Relaxed structures from a DFT study of interstitial Hf at the Lomer edge dislocation in Si (Fd-3m)

They can include metastable forms and reference structures, such as a clean host or a free molecule. Learned potentials proposed many of the starting structures, and made any amorphous part.

The defect in the dipole's cell (HfSi560), relaxed in r2SCAN:
561
Lattice="19.118 -19.3038 -1.9265 19.1181 19.3038 1.9234 0 0 15.3992" pbc="T T T"
Si 31.628 -0.803 -0.065
Si 19.261 -17.196 0.032
Si 17.451 -15.79 0.022
Si 21.261 -15.83 0.013
Si 15.892 -11.678 0
Si 19.648 -11.708 0.015
Si 23.475 -11.726 0.003
Si 12.127 -11.559 0
Si 25.448 -10.372 0.002
Si 10.194 -10.296 -0.001
Si 14.048 -10.291 0.001
Si 17.782 -10.315 0.001
Si 21.565 -10.325 0.006
Si 8.27 -6.474 0
Si 12.11 -6.474 0
Si 15.818 -6.31 0
Si 19.515 -6.194 0
Si 23.373 -6.17 0.002
Si 27.291 -6.086 0.018
Si 31.221 -6.07 0.016
Si 10.191 -5.239 0
Si 6.489 -5.024 0
Si 13.892 -5.024 0
Si 17.567 -4.813 -0.001
Si 21.376 -4.806 0
Si 33.248 -4.751 -0.002
Si 25.256 -4.748 0.003
Si 29.227 -4.646 0.032
Si 9.014 -1.246 0
Si 11.392 -1.247 0
Si 5.443 -0.761 0.003
Si 14.974 -0.763 -0.001
Si 1.595 -0.695 0.002
Si 18.84 -0.706 -0.001
Si 22.706 -0.666 0
Si 36.107 -0.553 0.03
Si 26.641 -0.548 0.004
Si 18.861 -18.579 1.924
Si 17.606 -14.452 1.944
Si 21.417 -14.473 1.936
Si 19.555 -13.082 1.933
Si 23.411 -13.124 1.929
Si 15.825 -12.993 1.924
Si 10.192 -9.016 1.924
Si 14.045 -9.009 1.925
Si 17.775 -8.981 1.926
Si 21.55 -8.94 1.929
Si 25.431 -8.949 1.932
Si 29.293 -8.947 1.933
Si 8.261 -7.75 1.925
Si 12.121 -7.748 1.925
Si 15.887 -7.62 1.925
Si 19.618 -7.559 1.925
Si 23.464 -7.564 1.928
Si 27.348 -7.515 1.94
Si 10.193 -3.993 1.924
Si 6.584 -3.723 1.925
Si 13.804 -3.722 1.925
Si 17.381 -3.457 1.923
Si 21.202 -3.435 1.924
Si 25.142 -3.345 1.925
Si 33.442 -3.336 1.903
Si 29.25 -3.17 1.948
Si 8.506 -2.478 1.924
Si 11.883 -2.48 1.926
Si 4.992 -2.095 1.924
Si 15.397 -2.096 1.924
Si 19.189 -2.05 1.924
Si 23.042 -2.02 1.924
Si 31.475 -1.986 1.941
Si 35.572 -1.978 1.892
Si 27.035 -1.904 1.927
Si 7.954 1.898 1.927
Si 12.452 1.896 1.925
Si 3.963 2.032 1.929
Si 16.449 2.024 1.924
Si 20.304 2.058 1.924
Si 24.1 2.101 1.925
Si 31.021 2.419 1.904
Si 27.617 2.48 1.923
Si 10.202 3.112 1.926
Si 6.062 3.348 1.927
Si 14.345 3.345 1.925
Si 18.289 3.441 1.924
Si 22.114 3.464 1.924
Si 25.697 3.726 1.925
Si 32.915 3.719 1.914
Si 29.34 3.958 1.911
Si 8.257 7.479 1.926
Si 12.129 7.483 1.925
Si 16.034 7.575 1.924
Si 19.875 7.569 1.923
Si 23.609 7.627 1.924
Si 27.387 7.734 1.919
Si 10.188 8.92 1.927
Si 14.052 8.937 1.924
Si 17.95 8.965 1.923
Si 21.72 8.99 1.923
Si 25.462 9.002 1.921
Si 23.678 12.993 1.924
Si 19.966 13.117 1.925
Si 16.066 13.161 1.912
Si 18.091 14.5 1.934
Si 21.928 14.493 1.922
Si 34.582 2.174 1.98
Si 19.207 -17.24 3.848
Si 21.226 -15.858 3.847
Si 17.398 -15.834 3.848
Si 15.887 -11.68 3.849
Si 19.641 -11.714 3.849
Si 23.473 -11.726 3.85
Si 12.123 -11.56 3.849
Si 14.045 -10.293 3.849
Si 17.778 -10.317 3.849
Si 21.561 -10.33 3.849
Si 8.271 -6.475 3.85
Si 12.111 -6.472 3.849
Si 15.821 -6.307 3.849
Si 19.521 -6.191 3.849
Si 23.389 -6.161 3.849
Si 31.265 -6.041 3.846
Si 10.191 -5.239 3.849
Si 6.489 -5.024 3.849
Si 13.893 -5.023 3.85
Si 17.571 -4.812 3.848
Si 21.385 -4.804 3.849
Si 25.278 -4.741 3.85
Si 33.332 -4.733 3.838
Si 9.004 -1.246 3.849
Si 11.385 -1.245 3.849
Si 14.974 -0.763 3.849
Si 1.546 -0.702 3.85
Si 18.843 -0.707 3.849
Si 22.714 -0.666 3.849
Si 35.909 -0.659 3.841
Si 31.936 -0.568 3.826
Si 26.655 -0.548 3.85
Si 7.551 0.546 3.849
Si 12.841 0.545 3.849
Si 3.612 0.674 3.849
Si 16.781 0.671 3.849
Si 20.652 0.714 3.848
Si 24.523 0.766 3.849
Si 34.094 0.761 3.841
Si 28.114 1.241 3.845
Si 30.497 1.232 3.848
Si 14.22 4.742 3.849
Si 18.11 4.812 3.849
Si 21.925 4.821 3.849
Si 25.604 5.025 3.85
Si 33.014 5.018 3.845
Si 29.324 5.215 3.837
Si 16.109 6.172 3.849
Si 19.973 6.202 3.848
Si 23.677 6.315 3.849
Si 27.402 6.456 3.843
Si 31.232 6.469 3.847
Si 21.718 10.325 3.848
Si 25.459 10.286 3.848
Si 14.046 10.371 3.85
Si 17.943 10.361 3.844
Si 16.02 11.75 3.839
Si 19.873 11.748 3.848
Si 23.615 11.677 3.848
Si 22.119 15.849 3.848
Si 18.282 15.89 3.842
Si 20.314 17.264 3.845
Si 25.446 -10.377 3.852
Si 27.325 -6.061 3.858
Si 29.279 -4.611 3.864
Si 5.416 -0.764 3.85
Si 10.199 4.572 3.85
Si 6.179 4.744 3.852
Si 8.238 6.034 3.852
Si 12.158 6.036 3.85
Si 12.102 11.797 3.86
Si 18.861 -18.579 5.773
Si 17.605 -14.453 5.753
Si 21.415 -14.476 5.76
Si 19.554 -13.083 5.763
Si 23.409 -13.129 5.766
Si 15.824 -12.994 5.774
Si 10.192 -9.015 5.774
Si 14.046 -9.008 5.773
Si 17.777 -8.98 5.772
Si 21.554 -8.939 5.769
Si 25.438 -8.945 5.772
Si 29.308 -8.932 5.772
Si 8.261 -7.75 5.774
Si 12.121 -7.747 5.774
Si 15.888 -7.62 5.773
Si 19.621 -7.558 5.772
Si 23.469 -7.562 5.771
Si 27.357 -7.507 5.772
Si 10.192 -3.993 5.774
Si 6.582 -3.723 5.774
Si 13.802 -3.721 5.774
Si 17.383 -3.457 5.773
Si 21.207 -3.434 5.773
Si 25.153 -3.342 5.773
Si 33.458 -3.346 5.772
Si 29.295 -3.13 5.773
Si 8.504 -2.478 5.774
Si 11.881 -2.478 5.774
Si 4.988 -2.097 5.775
Si 15.397 -2.096 5.773
Si 19.192 -2.05 5.774
Si 23.048 -2.019 5.773
Si 35.565 -2.013 5.772
Si 27.049 -1.899 5.773
Si 31.56 -1.907 5.772
Si 7.945 1.895 5.774
Si 12.45 1.895 5.774
Si 3.946 2.025 5.774
Si 16.449 2.024 5.774
Si 20.305 2.058 5.773
Si 24.099 2.1 5.773
Si 34.523 2.099 5.772
Si 27.622 2.474 5.772
Si 31.004 2.463 5.773
Si 10.198 3.11 5.774
Si 6.05 3.343 5.773
Si 14.344 3.344 5.774
Si 18.289 3.441 5.774
Si 22.113 3.465 5.774
Si 25.7 3.721 5.773
Si 32.921 3.717 5.772
Si 29.318 3.982 5.772
Si 8.256 7.476 5.778
Si 12.131 7.482 5.775
Si 16.036 7.575 5.774
Si 19.874 7.571 5.772
Si 23.608 7.628 5.773
Si 27.389 7.729 5.773
Si 10.188 8.915 5.78
Si 14.056 8.937 5.774
Si 17.949 8.968 5.771
Si 21.72 8.991 5.774
Si 25.464 8.998 5.773
Si 29.31 9.008 5.773
Si 23.68 12.992 5.772
Si 16.103 13.143 5.771
Si 19.969 13.121 5.771
Si 18.102 14.511 5.768
Si 21.928 14.49 5.772
Si 19.26 -17.197 7.665
Si 17.45 -15.791 7.674
Si 21.26 -15.832 7.684
Si 15.891 -11.678 7.697
Si 19.647 -11.709 7.681
Si 23.471 -11.731 7.69
Si 12.127 -11.559 7.698
Si 25.444 -10.38 7.691
Si 10.194 -10.296 7.699
Si 14.048 -10.292 7.697
Si 17.781 -10.316 7.696
Si 21.564 -10.327 7.688
Si 8.271 -6.474 7.699
Si 12.111 -6.473 7.699
Si 15.821 -6.309 7.698
Si 19.522 -6.192 7.697
Si 23.387 -6.164 7.696
Si 27.325 -6.062 7.687
Si 31.264 -6.042 7.699
Si 10.191 -5.239 7.699
Si 6.489 -5.024 7.699
Si 13.894 -5.023 7.698
Si 17.571 -4.813 7.698
Si 21.385 -4.805 7.697
Si 25.276 -4.743 7.695
Si 33.332 -4.734 7.706
Si 29.279 -4.612 7.681
Si 9.004 -1.246 7.698
Si 11.385 -1.245 7.699
Si 5.416 -0.764 7.699
Si 14.974 -0.763 7.698
Si 1.546 -0.703 7.699
Si 18.843 -0.707 7.698
Si 22.714 -0.666 7.697
Si 35.908 -0.659 7.703
Si 31.936 -0.568 7.718
Si 26.655 -0.548 7.696
Si 7.551 0.546 7.699
Si 12.841 0.545 7.698
Si 3.612 0.673 7.699
Si 16.781 0.671 7.698
Si 20.652 0.714 7.698
Si 24.523 0.766 7.698
Si 34.093 0.761 7.703
Si 28.114 1.241 7.7
Si 30.497 1.232 7.697
Si 10.2 4.571 7.698
Si 6.177 4.74 7.696
Si 14.221 4.742 7.699
Si 18.11 4.812 7.698
Si 21.924 4.822 7.698
Si 25.605 5.024 7.696
Si 33.014 5.018 7.699
Si 29.324 5.214 7.708
Si 8.235 6.028 7.697
Si 12.159 6.034 7.698
Si 16.11 6.172 7.699
Si 19.971 6.204 7.698
Si 23.678 6.314 7.697
Si 27.402 6.455 7.703
Si 31.232 6.468 7.697
Si 21.717 10.329 7.698
Si 25.459 10.286 7.698
Si 14.055 10.371 7.699
Si 17.951 10.356 7.699
Si 16.032 11.742 7.699
Si 23.615 11.678 7.698
Si 12.128 11.819 7.699
Si 19.872 11.754 7.699
Si 22.117 15.846 7.698
Si 18.288 15.875 7.699
Si 20.309 17.256 7.698
Si 18.977 -18.501 9.6
Si 21.426 -14.469 9.615
Si 17.641 -14.417 9.589
Si 19.578 -13.056 9.606
Si 23.417 -13.123 9.618
Si 15.833 -12.99 9.623
Si 10.192 -9.015 9.623
Si 14.047 -9.01 9.623
Si 17.778 -8.982 9.621
Si 25.429 -8.953 9.612
Si 21.548 -8.947 9.618
Si 29.292 -8.948 9.611
Si 8.261 -7.75 9.624
Si 12.123 -7.748 9.623
Si 15.889 -7.622 9.622
Si 19.62 -7.56 9.621
Si 23.461 -7.569 9.618
Si 27.346 -7.517 9.604
Si 10.193 -3.993 9.624
Si 6.584 -3.722 9.624
Si 13.804 -3.723 9.623
Si 17.382 -3.458 9.622
Si 21.202 -3.435 9.622
Si 25.141 -3.346 9.62
Si 33.441 -3.337 9.64
Si 29.25 -3.17 9.597
Si 8.506 -2.478 9.624
Si 11.883 -2.48 9.623
Si 4.992 -2.095 9.626
Si 15.397 -2.096 9.623
Si 19.189 -2.051 9.623
Si 23.041 -2.02 9.621
Si 31.475 -1.987 9.603
Si 27.034 -1.905 9.617
Si 7.954 1.897 9.621
Si 12.452 1.896 9.623
Si 3.963 2.031 9.62
Si 16.45 2.024 9.623
Si 20.304 2.058 9.623
Si 24.1 2.101 9.622
Si 34.582 2.173 9.564
Si 31.021 2.419 9.642
Si 27.617 2.48 9.622
Si 10.202 3.111 9.622
Si 6.061 3.346 9.622
Si 14.345 3.344 9.624
Si 18.289 3.441 9.623
Si 22.114 3.465 9.623
Si 25.697 3.726 9.62
Si 32.915 3.719 9.63
Si 29.34 3.958 9.634
Si 8.256 7.475 9.618
Si 12.131 7.482 9.622
Si 16.036 7.574 9.624
Si 19.874 7.571 9.625
Si 23.609 7.627 9.621
Si 27.387 7.734 9.626
Si 10.188 8.914 9.616
Si 14.055 8.936 9.623
Si 17.95 8.967 9.627
Si 21.72 8.991 9.622
Si 25.462 9.002 9.624
Si 23.679 12.993 9.623
Si 16.103 13.143 9.627
Si 19.968 13.121 9.627
Si 18.102 14.511 9.629
Si 21.928 14.49 9.624
Si 35.571 -1.978 9.652
Si 19.296 -17.189 11.548
Si 21.287 -15.826 11.548
Si 17.566 -15.694 11.548
Si 15.897 -11.677 11.548
Si 19.645 -11.714 11.548
Si 23.474 -11.727 11.546
Si 12.127 -11.558 11.548
Si 25.448 -10.373 11.545
Si 10.194 -10.295 11.549
Si 14.05 -10.293 11.548
Si 17.784 -10.314 11.548
Si 21.562 -10.329 11.547
Si 8.271 -6.474 11.549
Si 12.111 -6.474 11.548
Si 15.819 -6.311 11.548
Si 19.516 -6.195 11.546
Si 23.372 -6.172 11.543
Si 27.29 -6.087 11.526
Si 31.22 -6.07 11.528
Si 10.191 -5.239 11.548
Si 6.489 -5.024 11.548
Si 13.893 -5.024 11.548
Si 17.567 -4.814 11.547
Si 21.376 -4.807 11.546
Si 33.247 -4.752 11.545
Si 25.255 -4.749 11.541
Si 29.227 -4.647 11.513
Si 9.014 -1.247 11.548
Si 11.392 -1.248 11.549
Si 5.442 -0.761 11.547
Si 14.974 -0.763 11.548
Si 1.595 -0.695 11.547
Si 18.84 -0.707 11.547
Si 22.706 -0.666 11.546
Si 36.106 -0.553 11.514
Si 26.641 -0.549 11.541
Si 7.568 0.549 11.548
Si 12.843 0.546 11.548
Si 3.646 0.68 11.549
Si 16.78 0.671 11.548
Si 20.649 0.714 11.547
Si 24.517 0.764 11.545
Si 10.202 4.572 11.547
Si 6.185 4.745 11.546
Si 14.221 4.742 11.549
Si 18.111 4.812 11.548
Si 21.927 4.82 11.549
Si 25.605 5.027 11.546
Si 8.241 6.035 11.546
Si 12.16 6.036 11.548
Si 16.11 6.172 11.549
Si 19.974 6.201 11.549
Si 23.678 6.316 11.547
Si 31.239 6.471 11.547
Si 21.719 10.325 11.548
Si 25.457 10.289 11.548
Si 14.046 10.37 11.548
Si 19.873 11.748 11.548
Si 23.613 11.679 11.548
Si 12.101 11.796 11.537
Si 22.119 15.849 11.549
Si 31.628 -0.804 11.608
Si 34.366 0.991 11.557
Si 30.467 1.176 11.558
Si 28.092 1.25 11.551
Si 33.021 5.02 11.554
Si 29.331 5.216 11.554
Si 27.406 6.454 11.551
Si 17.943 10.361 11.554
Si 16.02 11.75 11.558
Si 18.282 15.89 11.555
Si 20.314 17.264 11.551
Si 18.978 -18.5 13.497
Si 21.426 -14.468 13.481
Si 17.641 -14.416 13.507
Si 19.579 -13.056 13.489
Si 23.418 -13.121 13.476
Si 15.833 -12.989 13.474
Si 10.192 -9.014 13.474
Si 14.047 -9.01 13.473
Si 17.778 -8.981 13.474
Si 21.549 -8.946 13.474
Si 25.433 -8.946 13.473
Si 29.296 -8.939 13.472
Si 8.26 -7.749 13.474
Si 12.122 -7.748 13.473
Si 15.888 -7.621 13.474
Si 19.62 -7.559 13.473
Si 23.462 -7.566 13.473
Si 27.351 -7.505 13.472
Si 10.201 -3.995 13.474
Si 6.6 -3.724 13.474
Si 13.805 -3.724 13.473
Si 17.375 -3.459 13.473
Si 21.183 -3.439 13.472
Si 25.086 -3.36 13.472
Si 33.137 -3.401 13.471
Si 29.031 -3.278 13.473
Si 8.517 -2.478 13.473
Si 11.887 -2.48 13.474
Si 31.12 -2.173 13.471
Si 5.019 -2.09 13.475
Si 15.395 -2.096 13.473
Si 19.179 -2.051 13.473
Si 23.013 -2.023 13.473
Si 26.948 -1.91 13.472
Si 35.929 -1.834 13.472
Hf 33.622 -0.691 13.472
Si 7.963 1.898 13.474
Si 12.454 1.896 13.473
Si 3.984 2.033 13.474
Si 16.451 2.024 13.473
Si 20.308 2.058 13.473
Si 24.108 2.099 13.473
Si 34.753 2.302 13.471
Si 31.045 2.398 13.472
Si 27.626 2.493 13.472
Si 10.207 3.112 13.474
Si 14.347 3.345 13.474
Si 6.075 3.35 13.474
Si 18.291 3.441 13.473
Si 22.12 3.463 13.473
Si 25.701 3.731 13.472
Si 32.948 3.703 13.472
Si 29.369 3.954 13.472
Si 8.257 7.479 13.473
Si 12.129 7.482 13.473
Si 16.034 7.575 13.474
Si 19.875 7.569 13.474
Si 23.61 7.627 13.473
Si 27.386 7.736 13.473
Si 10.188 8.919 13.471
Si 14.052 8.937 13.474
Si 17.95 8.965 13.475
Si 21.72 8.99 13.473
Si 25.461 9.003 13.473
Si 23.677 12.994 13.472
Si 19.966 13.117 13.472
Si 16.066 13.161 13.486
Si 18.091 14.5 13.463
Si 21.927 14.494 13.475
Si 7.569 0.55 15.4
Si 12.843 0.546 15.399
Si 3.647 0.681 15.4
Si 16.78 0.671 15.398
Si 20.649 0.714 15.398
Si 24.517 0.764 15.401
Si 34.369 0.992 15.386
Si 30.467 1.177 15.386
Si 28.092 1.251 15.392
Si 10.202 4.572 15.399
Si 6.185 4.745 15.401
Si 14.22 4.742 15.399
Si 18.111 4.812 15.398
Si 21.927 4.82 15.398
Si 25.606 5.026 15.399
Si 33.021 5.02 15.389
Si 29.331 5.215 15.39
Si 8.241 6.036 15.4
Si 12.159 6.036 15.399
Si 16.11 6.172 15.399
Si 19.974 6.201 15.398
Si 23.679 6.315 15.398
Si 27.406 6.454 15.394
Si 31.239 6.471 15.397
Si 21.717 10.327 15.398
Si 25.456 10.29 15.397
Si 14.043 10.372 15.399
Si 17.943 10.359 15.398
Si 16.019 11.743 15.398
Si 23.612 11.68 15.397
Si 12.105 11.811 15.399
Si 19.87 11.75 15.398
Si 18.389 15.83 15.398
Si 22.158 15.852 15.398
Si 20.359 17.262 15.398
